DFT results

Crystal & Symmetry & System & Method & Remark & Result \\
\hline
Y3IrO7 & Cmcm & - & r2SCAN meta-GGA & - & calculated density 6.768 g/cc; average nearest-neighbor distance ⟨d$_{NN}$⟩ 2.079 Å; lattice parameter a 10.46 Å; b 7.298 Å; c lattice constant 7.339 Å; average distance from Y to its 4 nearest neighbors 2.277 Å \\
Zn$_{5}$Pd(010) surface & Amm2 & 8.4 Å thin film & GGA-PBEsol & - & electronic DOS in a window of about ±0.2 eV centered on the Fermi energy 0.321 states/eV per atom \\
AgYMg$_{4}$(001) surface & Pmma & 22.9 Å thin film & PET-MAD-S 1.6 (machine-learned potential) & - & surface energy 0.97 J/m² \\
B$_{4}$PN$_{3}$ & Imm2 & - & HSE06 hybrid DFT & doubtful: it includes the strain energy of another functional's geometry & formation energy from the elements -0.73 eV/atom \\
Al$_{8}$Si(101) surface & I4/mmm & 10.8 Å thin film & GGA-PBEsol & - & surface energy 1.11 J/m² \\
Ga$_{4}$Ca(100) surface & I4/mmm & 10.8 Å thin film & GGA-PBEsol & doubtful & electronic DOS in a window of about ±0.2 eV centered on the Fermi energy 0.348 states/eV per atom \\
theta-Al$_{2}$O$_{3}$ & - & molybdenum atom occupying an aluminum lattice site (6-fold site), substitution level 1/12 & HSE06 hybrid DFT & doubtful: differences from other cells or methods may come from unequal k-meshes, smearings or other settings & maximum atom-resolved spin moment 1.931 Bohr magnetons \\
AgCu2Zn3 & P4/mmm & - & rev-vdW-DF2 & - & electronic DOS in a window of about ±0.4 eV centered on the Fermi energy 0.227 states/eV per atom \\
rhombohedral Ir2PdNi & R-3m, No. 166 & (11-20) surface, 5.4-Å-thick slab & vdW-DF-cx & - & vacuum work function 4.85 eV \\
CoCu3Ni & Cm & - & r2SCAN meta-GGA & - & calculated density 9.107 g/cc; average nearest-neighbor distance ⟨d$_{NN}$⟩ 2.462 Å; lattice parameter a 7.651 Å; b 3.637 Å; c lattice constant 5.391 Å; angle β between the conventional lattice vectors a and c 131.5 ° \\
AlInCu$_{2}$Te$_{4}$(100) surface & I$\bar{4}$2m & 12.2 Å thin film & optPBE-vdW & - & IP 4.67 eV \\
Ni$_{2}$Ti$_{6}$N & C2/m & - & v2-sregTM & - & electronic DOS in a window of about ±0.2 eV centered on the Fermi energy 0.845 states/eV per atom \\